| crystal | symmetry | case | method | remark | defect formation energy [eV] |
|---|---|---|---|---|---|
| Cd2SSe2Zn | P3m1 | neutral H interstitial, 36-atom host supercell, chemical potentials taken from the elemental phases | BEEF-vdW | doubtful: it includes the strain energy of another functional's geometry | 2.18 |
| Fe4Pd4Rh | I4/mmm | neutral Rh on the Pd site, 27-atom host supercell, chemical potentials taken from the elemental phases | MACE-MPA-0 (machine-learned potential) | - | 0.16 |
| Pd7Au6Sn3 | P4/mmm | neutral Sn vacancy (next to 12 Pd), 32-atom cell, from the pure elements | r²SCAN | - | 2.70 |
| As3In4N | P21 | neutral In vacancy (site 4 of 4), 32-atom host supercell, chemical potentials taken from the elemental phases | PBEsol | - | 1.23 |